Calculations on La2RhPt3Al4 [P-4m2] with r²SCAN yield an EFG tensor eigenvalue V_zz for La of 5.06 ×10²¹ V/m², an EFG asymmetry (La) of 0.58, an absolute value of the nuclear quadrupole coupling constant of lanthanum of 25.2 MHz, a highest NQR transition frequency for La of 5.21 MHz, an EFG tensor eigenvalue V_zz for Rh of 4.38 ×10²¹ V/m² and an EFG asymmetry (Rh) of 0.00. Calculations on BaH2I [Fmmm] with r2SCAN+rVV10 yield an EFG tensor eigenvalue V_zz for Ba of 7.34 ×10²¹ V/m², an EFG asymmetry (Ba) of 0.01, an absolute value of the nuclear quadrupole coupling constant of barium of 41.9 MHz, a highest NQR transition frequency for Ba of 20.9 MHz, an EFG tensor eigenvalue V_zz for I of -5.12 ×10²¹ V/m² and an EFG asymmetry (I) of 0.20. With r²SCAN, we obtain for MnFe2Sn3 [Cmmm] an EFG tensor eigenvalue V_zz for Mn of 5.63 ×10²¹ V/m², an EFG asymmetry (Mn) of 0.77, an absolute value of the nuclear quadrupole coupling constant of manganese of 44.9 MHz, a highest NQR transition frequency for Mn of 12.3 MHz, an EFG tensor eigenvalue V_zz for Fe of -5.92 ×10²¹ V/m² and an EFG asymmetry (Fe) of 0.42. With r2SCAN+rVV10, we obtain for Na2LiLaCl6 [R3] an EFG tensor eigenvalue V_zz for Li of 0.009 ×10²¹ V/m², an EFG asymmetry (Li) of 0.00, an absolute value of the nuclear quadrupole coupling constant of lithium of 0.0086 MHz, a highest NQR transition frequency for Li of 0.0043 MHz, an EFG tensor eigenvalue V_zz for La of 2.09 ×10²¹ V/m² and an EFG asymmetry (La) of 0.00. Calculations on LaInF6 [Fm-3m] with r²SCAN yield an EFG tensor eigenvalue V_zz for La of 0.00 ×10²¹ V/m², an EFG tensor eigenvalue V_zz for In of 0.00 ×10²¹ V/m², an EFG tensor eigenvalue V_zz for F of 8.32 ×10²¹ V/m² and an EFG asymmetry (F) of 0.00. Calculations on CrSnSbO6 [P-31c] with r2SCAN+U yield an EFG tensor eigenvalue V_zz for Cr of 0.38 ×10²¹ V/m², an EFG asymmetry (Cr) of 0.01, an absolute value of the nuclear quadrupole coupling constant of chromium of 1.36 MHz, a highest NQR transition frequency for Cr of 0.682 MHz, an EFG tensor eigenvalue V_zz for Sn of -0.70 ×10²¹ V/m² and an EFG asymmetry (Sn) of 0.00. Calculations on Ni2MnS4 [Imma] with r²SCAN yield an EFG tensor eigenvalue V_zz for Mn of 0.43 ×10²¹ V/m², an EFG asymmetry (Mn) of 0.38, an absolute value of the nuclear quadrupole coupling constant of manganese of 3.39 MHz and a highest NQR transition frequency for Mn of 0.991 MHz. Calculations on Ca2(CN2)I2 [C2/m] with r2SCAN+rVV10 yield an EFG tensor eigenvalue V_zz for Ca of 1.50 ×10²¹ V/m², an EFG asymmetry (Ca) of 0.92, an absolute value of the nuclear quadrupole coupling constant of calcium of 1.48 MHz, a highest NQR transition frequency for Ca of 0.289 MHz, an EFG tensor eigenvalue V_zz for C of -4.34 ×10²¹ V/m² and an EFG asymmetry (C) of 0.07. Calculations on Mn5SnCl12 [C2/m] with r2SCAN+U+rVV10 yield an EFG tensor eigenvalue V_zz for Sn of 3.24 ×10²¹ V/m² and an EFG asymmetry (Sn) of 0.01. With r²SCAN, we obtain for Zr2MoGa2 [P4/mbm] an EFG tensor eigenvalue V_zz for Zr of 0.89 ×10²¹ V/m², an EFG asymmetry (Zr) of 0.89, an absolute value of the nuclear quadrupole coupling constant of zirconium of 3.81 MHz, a highest NQR transition frequency for Zr of 1.03 MHz, an EFG tensor eigenvalue V_zz for Mo of 9.90 ×10²¹ V/m² and an EFG asymmetry (Mo) of 0.00. With r²SCAN, we obtain for Ag2CoSn3Se8 [R-3m] an EFG tensor eigenvalue V_zz for Sn of -3.89 ×10²¹ V/m² and an EFG asymmetry (Sn) of 0.62. With r²SCAN, we obtain for Fe2CoAlC [P4/mmm] an EFG tensor eigenvalue V_zz for Fe of -7.65 ×10²¹ V/m², an EFG asymmetry (Fe) of 0.10, an EFG tensor eigenvalue V_zz for Co of 1.42 ×10²¹ V/m², an EFG asymmetry (Co) of 0.45, an absolute value of the nuclear quadrupole coupling constant of cobalt of 14.4 MHz and a highest NQR transition frequency for Co of 3.03 MHz.